Computed values

DFT-PBEsol predicts that AgAu2Bi [F-43m] has a formation energy of 0.1 eV atom⁻¹.
DFT (LDA) gives rocksalt SnSb [Fm-3m] a formation energy of 0.0 eV atom⁻¹.
DFT-PBEsol gives Hf<sub>2</sub>PdPtGeSi [Pmm2] a formation energy of -1.0 eV atom⁻¹.
DFT-PBEsol predicts that Ag<sub>3</sub>SbO<sub>3</sub> [I-43m] (remark: doubtful) has a formation energy of -0.5 eV atom⁻¹.
DFT (LDA) gives a sheet of VNbSe<sub>4</sub> a formation energy of -0.7 eV atom⁻¹.
SevenNet-l3i5 (machine-learned potential) predicts that CuGaAl [F-43m] has a formation energy of -0.2 eV atom⁻¹.
rev-vdW-DF2 predicts that Nb<sub>2</sub>WMoS<sub>8</sub> [Pmm2] has a formation energy of -1.1 eV atom⁻¹.
DFT (LDA) gives WPdSi [Cm] a formation energy of -0.2 eV atom⁻¹.
PW91 gives CoAuSn<sub>8</sub> [C222] a formation energy of 0.0 eV atom⁻¹.
DFT-PBE gives ZrTaC2 [R-3m] a formation energy of -0.8 eV atom⁻¹.
MS2 gives Zn<sub>5</sub>HgSe<sub>2</sub>Te<sub>4</sub> [P3m1] (remark: doubtful: it includes the strain energy of another functional's geometry) a formation energy of -0.4 eV atom⁻¹.
PET-OMat-S (machine-learned potential) gives NbWMoSi<sub>6</sub> [I4mm] a formation energy of -0.4 eV atom⁻¹.
SCAN predicts that Hg<sub>2</sub>AgF<sub>3</sub> [P-3m1] (remark: doubtful: it includes the strain energy of another functional's geometry) has a formation energy of -1.0 eV atom⁻¹.
DFT-PBEsol predicts that Zn<sub>2</sub>HfGeO<sub>6</sub> [R3] has a formation energy of -2.1 eV atom⁻¹.
DFT (LDA) gives pyrite-type ZnSe<sub>2</sub> a formation energy of -0.3 eV atom⁻¹.
PET-OMat-S (machine-learned potential) gives Mo2S3Se [P-3m1] (remark: doubtful: it includes the strain energy of another functional's geometry) a formation energy of -0.8 eV atom⁻¹.